Relaxed structures from a DFT study of As substituting for Si at the coincidence interface of tetragonal MoSi2(110) with O-terminated α-quartz SiO2(0001)

They can include metastable forms and reference structures, such as a clean host or a free molecule. Learned potentials proposed many of the starting structures, and made any amorphous part.

A periodic cell (AsMo47O84Si128), relaxed in r2SCAN with the first 48 atoms held:
260
Lattice="13.5521 0 0 6.7438 11.755 0 -0.2335 0.089 22.9267" pbc="T T T"
Si 16.516 5.208 0.252
Si 14.206 8.975 0.281
Si 16.353 10.419 0.336
Si 7.395 2.476 0.444
Si 11.933 5.32 0.374
Si 7.378 5.059 0.493
Si 9.69 6.48 0.521
Si 7.354 10.395 0.459
Si 11.919 10.469 0.474
Mo 9.691 11.632 0.635
Si 2.939 2.711 0.666
Mo 9.672 3.852 0.741
Mo 14.16 3.919 0.703
Mo 7.372 7.801 0.739
Mo 16.52 7.82 0.676
Mo 18.681 11.581 0.721
Si 5.207 1.284 0.845
Mo 5.17 3.839 0.82
Si 14.221 6.475 0.783
Mo 11.906 7.844 0.814
Mo 14.148 11.671 0.774
Si 9.551 1.259 0.918
Si 5.196 6.381 0.853
Si 9.777 9.135 0.862
Si 18.684 9.075 0.961
Si 13.561 1.619 1.105
Si 11.735 5.017 20.385
Si 16.52 6.663 20.63
Si 7.005 3.799 20.745
Si 12.997 10.16 20.708
Si 10.858 0.272 20.845
Si 2.146 1.629 20.866
O 11.549 3.495 20.899
Si 7.978 8.313 20.953
O 2.802 5.294 21.49
O 13.618 8.91 21.526
O 2.365 0.235 21.636
O 16.378 7.924 21.607
O 7.434 2.557 21.688
O 6.739 5.064 21.739
O 11.591 6.006 21.662
O 17.234 10.795 21.851
O 12.468 11.173 21.883
O 11.331 1.356 22
O 8.478 7.139 22.009
O 7.2 9.367 21.969
O 1.94 2.75 22.056
Si 11.523 3.014 22.494
Si 4.03 0.561 2.942
Mo 1.8 1.883 2.883
Si 8.577 3.203 2.912
Si 13.048 3.304 2.926
Si 6.304 4.48 2.928
Si 10.807 4.5 2.856
Si 15.31 4.527 2.895
Mo 8.557 5.825 2.941
Si 10.821 7.129 2.94
Si 15.355 7.146 2.921
Si 8.515 8.408 2.934
Si 13.061 8.452 2.913
Si 8.551 11.034 2.889
Si 13.07 11.019 2.899
Si 17.549 11.033 2.885
Si 8.534 0.552 3.008
Mo 6.29 1.891 3.011
Mo 10.834 1.87 2.991
Si 4.049 3.228 2.964
Mo 4.037 5.829 3.011
Mo 13.074 5.839 2.96
Si 6.312 7.114 2.976
Si 17.536 8.42 3.018
Mo 6.296 9.726 3.016
Mo 10.788 9.743 3.018
Mo 15.327 9.727 3.005
Si 13.071 0.471 3.064
Si 5.188 1.244 5.185
Si 0.672 1.253 5.207
Si 9.718 1.257 5.207
Si 2.893 2.544 5.186
Si 7.436 2.551 5.229
Si 11.942 2.554 5.224
Mo 14.202 3.842 5.195
Mo 5.166 3.858 5.228
Mo 9.695 3.852 5.217
Si 2.9 5.168 5.226
Si 7.444 5.161 5.195
Si 11.942 5.164 5.207
Si 9.663 6.446 5.179
Si 5.148 6.459 5.211
Si 14.179 6.462 5.178
Mo 7.423 7.762 5.233
Mo 11.936 7.765 5.219
Mo 16.45 7.767 5.248
Si 5.168 9.078 5.236
Si 9.68 9.08 5.201
Si 14.201 9.091 5.189
Si 7.411 10.362 5.242
Si 11.93 10.38 5.223
Si 16.431 10.373 5.207
Mo 9.65 11.707 5.204
Mo 14.18 11.695 5.234
Mo 18.701 11.69 5.24
Si 4.037 0.573 7.42
Si 8.563 0.605 7.45
Si 10.807 7.112 7.447
Si 15.323 7.134 7.445
Si 13.059 0.592 7.461
Mo 1.769 1.895 7.452
Mo 6.302 1.893 7.464
Mo 10.805 1.916 7.492
Si 4.045 3.21 7.46
Si 8.576 3.209 7.524
Si 13.057 3.188 7.53
Si 6.291 4.5 7.485
Si 10.811 4.482 7.538
Si 15.32 4.491 7.511
Mo 4.014 5.818 7.475
Mo 8.553 5.79 7.486
Mo 13.079 5.798 7.481
Si 6.293 7.118 7.491
Si 8.55 8.404 7.486
Si 13.061 8.429 7.472
Si 17.614 8.454 7.545
Mo 6.285 9.702 7.482
Mo 10.796 9.724 7.455
Mo 15.312 9.748 7.477
Si 8.523 11.014 7.477
Si 13.052 11.049 7.504
Si 17.586 11.031 7.484
Si 5.114 1.256 9.643
Si 2.915 2.439 9.648
Mo 5.123 3.857 9.616
Mo 18.725 11.621 9.624
Mo 9.599 11.66 9.64
Si 0.603 1.192 9.655
Si 7.305 2.587 9.746
Si 7.453 5.113 9.742
Si 12.02 5.115 9.749
Si 5.147 6.482 9.715
Si 9.716 6.451 9.697
Si 14.194 6.464 9.691
Mo 7.459 7.717 9.718
Mo 11.968 7.754 9.656
Mo 16.445 7.826 9.692
Si 9.742 9.039 9.73
Si 16.412 10.411 9.723
Mo 14.133 11.739 9.698
Mo 14.266 3.777 9.787
Mo 9.722 3.896 9.812
Si 2.952 5.261 9.78
Si 14.195 9.143 9.774
Si 7.392 10.305 9.765
Si 11.864 10.377 9.753
As 9.925 1.299 9.928
Mo 5.137 9.134 10.252
Mo 12.157 2.572 10.778
Si 2.157 4.01 11.808
Si 6.773 0.566 11.925
O 9.961 3.789 11.93
Si 7.61 6.758 11.922
Si 16.646 8.741 11.922
Si 8.964 11.367 11.91
Si 12.311 7.591 11.98
O 3.562 3.253 12.318
O 5.437 1.305 12.537
O 18.252 8.819 12.533
O 12.582 2.017 12.577
O 0.895 0.059 12.749
O 8.734 5.967 12.793
O 13.611 6.986 12.753
O 9.63 10.206 12.816
O 6.286 6.68 12.912
O 15.775 9.654 12.933
O 15.33 4.945 13.093
O 7.684 0.252 13.235
Si 9.396 4.526 13.237
O 11.36 8.133 13.177
Si 4.521 2.397 13.33
Si 13.425 1.038 13.558
Si 5.535 7.915 13.638
Si 14.364 6.027 13.821
Si 10.47 9.306 13.841
Si 15.244 10.799 13.949
O 8.219 3.68 14.028
O 5.548 3.38 14.094
O 3.509 1.6 14.313
O 10.601 4.861 14.28
O 6.687 8.834 14.31
O 12.383 0.147 14.427
O 14.397 1.874 14.564
O 11.506 10.306 14.571
O 13.232 5.261 14.664
O 15.328 6.961 14.73
O 4.431 7.352 14.656
O 16.507 11.443 14.683
O 9.379 8.577 14.77
O 14.188 10.086 14.934
Si 6.904 3.577 14.979
Si 2.268 1.851 15.341
Si 11.771 5.127 15.356
Si 7.897 8.722 15.398
Si 17.885 11.765 15.453
Si 16.688 7.109 15.6
Si 12.735 10.261 15.625
O 6.709 4.953 15.806
O 7.011 2.326 16.014
O 2.462 3.299 16.003
O 10.914 1.401 16.233
O 11.457 6.508 16.152
O 7.647 7.404 16.261
O 7.884 10.06 16.278
O 2.328 0.669 16.441
O 11.889 3.877 16.373
O 3.384 5.75 16.425
O 12.692 11.656 16.419
O 12.512 8.97 16.541
O 18.158 10.537 16.479
O 16.546 8.399 16.561
Si 7.27 5.987 16.911
Si 6.567 1.22 17.115
Si 2.714 4.444 17.107
Si 11.324 2.617 17.208
Si 11.974 7.61 17.217
Si 8.499 11.161 17.277
Si 17.355 9.5 17.442
O 8.621 5.362 17.536
O 14.831 4.86 17.723
O 7.914 0.772 17.908
O 10.001 3.115 18
O 6.104 6.292 17.987
O 13.246 7.017 18.003
O 5.396 1.791 18.078
O 12.48 2.069 18.203
O 3.744 3.883 18.206
O 10.723 8.053 18.156
O 9.698 10.523 18.166
O 7.258 11.648 18.176
O 4.906 8.716 18.339
O 16.257 10.353 18.284
Si 9.351 4.451 18.649
Si 14.175 5.932 18.749
Si 5.556 7.394 19.045
Si 15.336 11.509 18.967
Si 13.246 0.943 19.076
Si 4.538 2.765 19.056
Si 10.349 9.339 19.072
O 10.56 5.314 19.304
O 15.385 6.705 19.471
O 8.217 4.053 19.717
O 13.212 5.127 19.754
O 11.718 9.816 19.777
O 14.137 10.838 19.799
O 9.57 0.622 19.943
O 3.434 1.949 19.922
O 4.434 6.678 19.932
O 6.862 7.823 19.913
O 18.894 11.816 19.901
O 0.762 1.679 20.032
O 5.606 3.507 20.002
O 9.248 8.91 20.183

A periodic cell (AsMo47O84Si128), relaxed in r2SCAN with the first 48 atoms held:
260
Lattice="13.5521 0 0 6.7438 11.755 0 -0.2335 0.089 22.9267" pbc="T T T"
Si 16.516 5.208 0.252
Si 14.206 8.975 0.281
Si 16.353 10.419 0.336
Si 7.395 2.476 0.444
Si 11.933 5.32 0.374
Si 7.378 5.059 0.493
Si 9.69 6.48 0.521
Si 7.354 10.395 0.459
Si 11.919 10.469 0.474
Mo 9.691 11.632 0.635
Si 2.939 2.711 0.666
Mo 9.672 3.852 0.741
Mo 14.16 3.919 0.703
Mo 7.372 7.801 0.739
Mo 16.52 7.82 0.676
Mo 18.681 11.581 0.721
Si 5.207 1.284 0.845
Mo 5.17 3.839 0.82
Si 14.221 6.475 0.783
Mo 11.906 7.844 0.814
Mo 14.148 11.671 0.774
Si 9.551 1.259 0.918
Si 5.196 6.381 0.853
Si 9.777 9.135 0.862
Si 18.684 9.075 0.961
Si 13.561 1.619 1.105
Si 11.735 5.017 20.385
Si 16.52 6.663 20.63
Si 7.005 3.799 20.745
Si 12.997 10.16 20.708
Si 10.858 0.272 20.845
Si 2.146 1.629 20.866
O 11.549 3.495 20.899
Si 7.978 8.313 20.953
O 2.802 5.294 21.49
O 13.618 8.91 21.526
O 2.365 0.235 21.636
O 16.378 7.924 21.607
O 7.434 2.557 21.688
O 6.739 5.064 21.739
O 11.591 6.006 21.662
O 17.234 10.795 21.851
O 12.468 11.173 21.883
O 11.331 1.356 22
O 8.478 7.139 22.009
O 7.2 9.367 21.969
O 1.94 2.75 22.056
Si 11.523 3.014 22.494
Si 4.026 0.564 2.944
Mo 1.798 1.886 2.886
Si 8.57 3.205 2.908
Si 13.047 3.307 2.925
Si 6.298 4.483 2.932
Si 10.803 4.503 2.856
Si 15.309 4.53 2.9
Mo 8.55 5.828 2.939
Si 10.816 7.131 2.938
Si 15.354 7.148 2.922
Si 8.511 8.411 2.934
Si 13.058 8.455 2.913
Si 8.548 11.037 2.891
Si 13.067 11.022 2.902
Si 17.546 11.033 2.885
Si 8.53 0.553 3.005
Mo 6.284 1.895 3.012
Mo 10.831 1.871 2.985
Si 4.045 3.231 2.968
Mo 4.035 5.831 3.017
Mo 13.072 5.841 2.959
Si 6.307 7.116 2.981
Si 17.534 8.421 3.022
Mo 6.293 9.725 3.017
Mo 10.784 9.745 3.018
Mo 15.324 9.728 3.007
Si 13.069 0.472 3.066
Si 0.665 1.256 5.209
Si 5.181 1.25 5.192
Si 9.708 1.256 5.199
Si 2.889 2.548 5.196
Si 7.426 2.553 5.226
Si 11.936 2.557 5.211
Mo 14.198 3.847 5.197
Mo 5.154 3.865 5.241
Mo 9.684 3.86 5.203
Si 7.435 5.164 5.198
Si 11.936 5.167 5.2
Si 16.446 5.171 5.237
Si 5.138 6.46 5.227
Si 9.657 6.451 5.176
Si 14.174 6.468 5.18
Mo 7.415 7.767 5.239
Mo 11.929 7.77 5.214
Si 5.161 9.083 5.243
Si 9.672 9.084 5.201
Si 14.196 9.095 5.193
Si 7.404 10.364 5.245
Si 11.924 10.384 5.222
Si 16.425 10.377 5.208
Mo 9.643 11.71 5.205
Mo 14.172 11.7 5.23
Mo 18.698 11.686 5.236
Mo 16.447 7.765 5.256
Si 4.025 0.578 7.428
Mo 1.761 1.895 7.45
Mo 10.8 1.917 7.441
Si 10.802 7.112 7.44
Si 8.56 0.61 7.46
Si 13.047 0.603 7.465
Mo 6.293 1.902 7.473
Si 4.039 3.217 7.49
Si 8.571 3.207 7.505
Si 13.042 3.19 7.531
Si 6.287 4.5 7.505
Si 10.807 4.481 7.513
Si 15.3 4.49 7.534
Mo 4.018 5.832 7.531
Mo 8.545 5.792 7.481
Mo 13.065 5.81 7.466
Si 6.289 7.122 7.497
Si 15.308 7.149 7.453
Si 8.546 8.405 7.49
Si 13.05 8.438 7.471
Si 17.596 8.476 7.543
Mo 6.272 9.705 7.501
Mo 10.786 9.728 7.452
Mo 15.301 9.755 7.475
Si 8.509 11.024 7.481
Si 13.041 11.053 7.496
Si 17.571 11.053 7.496
Mo 9.578 11.665 9.642
Mo 18.689 11.68 9.648
Si 14.118 1.239 9.676
Si 5.101 1.259 9.652
Si 9.787 1.283 9.718
Si 2.866 2.434 9.669
Si 7.356 2.559 9.748
Mo 5.122 3.843 9.664
Mo 14.213 3.782 9.745
Si 12.017 5.079 9.733
Si 9.736 6.438 9.682
Si 14.155 6.457 9.696
Mo 7.48 7.712 9.723
Mo 11.955 7.757 9.654
Mo 16.423 7.866 9.7
Si 9.731 9.038 9.736
Si 11.84 10.376 9.744
Si 16.384 10.486 9.74
Mo 14.12 11.741 9.69
Mo 9.745 3.843 9.771
Si 7.531 5.068 9.751
Si 16.37 5.269 9.794
Si 14.177 9.149 9.765
Si 7.389 10.307 9.776
As 5.119 6.48 9.867
Mo 18.663 9.194 10.202
Mo 11.959 2.519 10.802
Si 2.292 4.097 11.75
Si 6.791 0.562 11.924
O 10.097 3.669 11.934
Si 7.695 6.707 11.916
Si 16.661 8.763 11.933
Si 8.943 11.386 11.915
Si 12.32 7.583 11.98
O 3.715 3.332 12.253
O 5.454 1.284 12.548
O 18.269 8.773 12.518
O 12.508 2.021 12.605
O 0.873 0.088 12.741
O 8.821 5.867 12.734
O 13.606 6.947 12.752
O 9.62 10.235 12.826
O 6.386 6.681 12.926
O 15.815 9.682 12.951
O 15.351 4.905 13.092
O 7.726 0.277 13.223
Si 9.492 4.441 13.217
O 11.388 8.175 13.169
Si 4.566 2.421 13.31
Si 13.392 1.056 13.557
Si 5.577 7.898 13.627
Si 14.399 6.005 13.81
Si 10.466 9.322 13.837
O 8.295 3.631 14.021
Si 15.254 10.819 13.96
O 5.616 3.361 14.095
O 3.483 1.669 14.255
O 10.675 4.826 14.266
O 6.689 8.854 14.311
O 12.379 0.134 14.433
O 14.37 1.886 14.564
O 4.484 7.306 14.644
O 11.476 10.323 14.6
O 13.29 5.26 14.703
O 15.378 6.963 14.682
O 9.374 8.557 14.738
O 16.495 11.449 14.738
O 14.166 10.097 14.902
Si 6.972 3.564 14.973
Si 2.257 1.877 15.313
Si 11.817 5.129 15.365
Si 7.904 8.732 15.39
Si 17.892 11.777 15.473
Si 16.724 7.104 15.575
Si 12.729 10.274 15.625
O 6.777 4.955 15.778
O 7.057 2.331 16.03
O 2.451 3.314 15.997
O 11.474 6.522 16.131
O 10.934 1.429 16.228
O 7.646 7.422 16.265
O 7.916 10.073 16.263
O 2.348 0.683 16.405
O 11.913 3.902 16.411
O 3.387 5.759 16.43
O 12.701 11.672 16.412
O 16.584 8.413 16.515
O 12.532 8.981 16.545
O 18.176 10.564 16.513
Si 7.287 5.995 16.903
Si 6.586 1.225 17.119
Si 2.714 4.451 17.106
Si 11.332 2.633 17.219
Si 11.978 7.62 17.209
Si 8.517 11.185 17.259
Si 17.367 9.499 17.438
O 8.636 5.386 17.545
O 14.835 4.867 17.729
O 7.926 0.759 17.909
O 9.999 3.124 17.999
O 6.109 6.283 17.974
O 13.239 7.019 18.007
O 5.412 1.8 18.079
O 10.72 8.069 18.137
O 12.473 2.076 18.223
O 3.746 3.879 18.199
O 9.704 10.546 18.165
O 7.269 11.674 18.151
O 4.911 8.704 18.334
O 16.253 10.329 18.285
Si 9.352 4.459 18.651
Si 14.173 5.937 18.752
Si 5.561 7.382 19.039
Si 15.341 11.493 18.966
Si 13.248 0.943 19.075
Si 4.54 2.766 19.054
Si 10.347 9.35 19.064
O 10.561 5.32 19.308
O 15.38 6.712 19.475
O 8.214 4.056 19.714
O 13.212 5.127 19.756
O 11.716 9.815 19.779
O 14.139 10.834 19.8
O 9.574 0.613 19.938
O 3.434 1.949 19.919
O 4.433 6.67 19.925
O 6.861 7.812 19.916
O 18.898 11.811 19.903
O 0.761 1.675 20.036
O 5.602 3.509 20.006
O 9.242 8.913 20.171

A periodic cell (AsMo47O84Si128), relaxed in r2SCAN with the first 48 atoms held:
260
Lattice="13.5521 0 0 6.7438 11.755 0 -0.2335 0.089 22.9267" pbc="T T T"
Si 16.516 5.208 0.252
Si 14.206 8.975 0.281
Si 16.353 10.419 0.336
Si 7.395 2.476 0.444
Si 11.933 5.32 0.374
Si 7.378 5.059 0.493
Si 9.69 6.48 0.521
Si 7.354 10.395 0.459
Si 11.919 10.469 0.474
Mo 9.691 11.632 0.635
Si 2.939 2.711 0.666
Mo 9.672 3.852 0.741
Mo 14.16 3.919 0.703
Mo 7.372 7.801 0.739
Mo 16.52 7.82 0.676
Mo 18.681 11.581 0.721
Si 5.207 1.284 0.845
Mo 5.17 3.839 0.82
Si 14.221 6.475 0.783
Mo 11.906 7.844 0.814
Mo 14.148 11.671 0.774
Si 9.551 1.259 0.918
Si 5.196 6.381 0.853
Si 9.777 9.135 0.862
Si 18.684 9.075 0.961
Si 13.561 1.619 1.105
Si 11.735 5.017 20.385
Si 16.52 6.663 20.63
Si 7.005 3.799 20.745
Si 12.997 10.16 20.708
Si 10.858 0.272 20.845
Si 2.146 1.629 20.866
O 11.549 3.495 20.899
Si 7.978 8.313 20.953
O 2.802 5.294 21.49
O 13.618 8.91 21.526
O 2.365 0.235 21.636
O 16.378 7.924 21.607
O 7.434 2.557 21.688
O 6.739 5.064 21.739
O 11.591 6.006 21.662
O 17.234 10.795 21.851
O 12.468 11.173 21.883
O 11.331 1.356 22
O 8.478 7.139 22.009
O 7.2 9.367 21.969
O 1.94 2.75 22.056
Si 11.523 3.014 22.494
Si 4.03 0.561 2.942
Mo 1.802 1.883 2.883
Si 8.576 3.203 2.909
Si 13.05 3.307 2.925
Si 6.304 4.481 2.927
Si 10.807 4.501 2.854
Si 15.311 4.529 2.895
Mo 8.556 5.827 2.937
Si 10.821 7.13 2.937
Si 15.356 7.147 2.922
Si 8.515 8.41 2.934
Si 13.062 8.453 2.916
Si 8.552 11.034 2.89
Si 13.071 11.019 2.903
Si 17.549 11.032 2.887
Si 8.534 0.551 3.007
Mo 6.29 1.89 3.011
Mo 10.835 1.869 2.986
Si 4.049 3.229 2.963
Mo 4.037 5.831 3.012
Mo 13.075 5.841 2.96
Si 6.311 7.115 2.976
Si 17.536 8.42 3.02
Mo 6.296 9.725 3.016
Mo 10.788 9.743 3.019
Mo 15.327 9.728 3.011
Si 13.072 0.47 3.064
Si 5.189 1.244 5.187
Si 0.672 1.255 5.207
Si 9.716 1.255 5.202
Si 2.894 2.545 5.185
Si 7.436 2.549 5.223
Si 11.943 2.556 5.211
Mo 14.203 3.846 5.192
Mo 5.168 3.857 5.225
Mo 9.693 3.856 5.203
Si 2.901 5.168 5.226
Si 7.443 5.162 5.19
Si 11.943 5.166 5.204
Si 9.664 6.449 5.176
Si 5.148 6.461 5.211
Si 14.18 6.465 5.182
Mo 7.421 7.765 5.234
Mo 11.935 7.767 5.22
Si 5.166 9.081 5.239
Si 9.678 9.081 5.201
Si 14.205 9.092 5.2
Si 7.41 10.363 5.244
Si 11.929 10.38 5.226
Si 16.433 10.373 5.212
Mo 9.65 11.707 5.205
Mo 14.184 11.691 5.241
Mo 18.703 11.687 5.238
Mo 16.449 7.772 5.256
Si 4.033 0.575 7.424
Mo 1.772 1.9 7.446
Si 10.806 7.108 7.448
Si 8.569 0.61 7.469
Si 13.062 0.605 7.464
Mo 6.307 1.893 7.468
Mo 10.814 1.92 7.452
Si 4.052 3.21 7.457
Si 8.581 3.208 7.502
Si 13.061 3.193 7.525
Si 6.296 4.5 7.48
Si 10.815 4.48 7.521
Si 15.323 4.492 7.52
Mo 4.024 5.816 7.472
Mo 8.555 5.788 7.475
Mo 13.078 5.803 7.479
Si 6.295 7.113 7.493
Si 15.326 7.129 7.455
Si 8.546 8.403 7.485
Si 13.052 8.427 7.463
Mo 6.278 9.705 7.491
Mo 10.792 9.724 7.457
Mo 15.306 9.744 7.52
Si 8.511 11.02 7.481
Si 13.046 11.049 7.507
Si 17.593 11.049 7.489
Si 17.617 8.45 7.552
Si 5.12 1.261 9.639
Si 2.922 2.45 9.643
Mo 5.148 3.849 9.612
Mo 9.571 11.672 9.636
Mo 18.72 11.701 9.643
Si 9.805 1.291 9.728
Si 14.149 1.254 9.673
Si 7.38 2.569 9.741
Si 7.468 5.096 9.727
Si 12.031 5.059 9.743
Si 9.729 6.434 9.683
Si 14.181 6.386 9.721
Si 5.153 6.461 9.726
Mo 7.462 7.71 9.722
Mo 11.954 7.756 9.66
Mo 16.458 7.827 9.705
Si 9.714 9.03 9.732
Si 16.504 10.51 9.71
Mo 14.134 11.738 9.706
Mo 14.292 3.796 9.783
Mo 9.739 3.852 9.776
Si 2.969 5.229 9.756
Si 7.367 10.321 9.774
Si 11.779 10.398 9.767
As 14.228 9.161 9.928
Mo 5.132 9.124 10.23
Mo 11.967 2.497 10.793
Si 15.632 3.964 11.849
Si 6.761 0.586 11.922
O 10.047 3.684 11.937
Si 7.645 6.733 11.92
Si 16.689 8.743 11.943
Si 8.932 11.37 11.905
Si 12.281 7.575 11.988
O 3.525 3.256 12.328
O 5.423 1.322 12.528
O 18.287 8.809 12.541
O 12.501 1.998 12.598
O 0.86 0.062 12.737
O 8.767 5.878 12.732
O 13.587 7 12.774
O 9.608 10.221 12.821
O 6.342 6.676 12.94
O 15.801 9.661 12.934
O 15.307 4.95 13.106
O 7.659 0.232 13.23
Si 9.433 4.45 13.214
O 11.319 8.123 13.171
Si 4.504 2.407 13.33
Si 13.389 1.038 13.551
Si 5.564 7.905 13.649
Si 14.352 6.042 13.834
Si 10.461 9.32 13.836
Si 15.244 10.798 13.947
O 8.23 3.631 14.002
O 5.547 3.385 14.081
O 3.503 1.603 14.318
O 10.608 4.824 14.28
O 6.694 8.844 14.327
O 12.385 0.133 14.451
O 14.384 1.885 14.533
O 11.523 10.312 14.539
O 13.229 5.276 14.688
O 15.337 6.971 14.723
O 4.447 7.338 14.654
O 16.497 11.459 14.682
O 9.384 8.603 14.791
O 14.197 10.074 14.935
Si 6.913 3.554 14.96
Si 2.246 1.845 15.329
Si 11.765 5.113 15.365
Si 7.899 8.718 15.415
Si 17.875 11.762 15.461
Si 16.699 7.098 15.594
Si 12.736 10.248 15.612
O 6.735 4.926 15.799
O 7.002 2.296 15.99
O 2.437 3.286 16.009
O 10.906 1.395 16.245
O 11.427 6.487 16.164
O 7.657 7.378 16.244
O 7.865 10.033 16.324
O 2.299 0.65 16.415
O 11.894 3.865 16.381
O 3.384 5.731 16.408
O 12.689 11.632 16.426
O 12.495 8.946 16.507
O 18.143 10.53 16.482
O 16.556 8.382 16.564
Si 7.275 5.97 16.905
Si 6.565 1.203 17.108
Si 2.709 4.435 17.103
Si 11.322 2.61 17.217
Si 11.96 7.599 17.211
Si 8.494 11.156 17.286
Si 17.353 9.489 17.447
O 8.625 5.356 17.54
O 14.834 4.864 17.726
O 7.916 0.762 17.9
O 10.001 3.111 18.009
O 6.106 6.287 17.976
O 13.239 7.014 17.995
O 5.399 1.784 18.073
O 12.479 2.065 18.211
O 3.745 3.873 18.197
O 10.719 8.057 18.154
O 9.707 10.535 18.168
O 7.264 11.65 18.192
O 4.911 8.711 18.341
O 16.251 10.336 18.289
Si 9.354 4.449 18.654
Si 14.173 5.936 18.748
Si 5.56 7.386 19.042
Si 15.336 11.502 18.964
Si 13.246 0.944 19.086
Si 4.54 2.759 19.051
Si 10.349 9.343 19.072
O 10.562 5.316 19.304
O 15.381 6.71 19.473
O 8.221 4.055 19.724
O 13.211 5.129 19.754
O 11.719 9.813 19.778
O 14.136 10.841 19.8
O 9.573 0.618 19.936
O 3.435 1.947 19.921
O 4.433 6.672 19.926
O 6.864 7.813 19.913
O 18.897 11.812 19.908
O 0.759 1.686 20.039
O 5.61 3.504 19.994
O 9.245 8.915 20.18
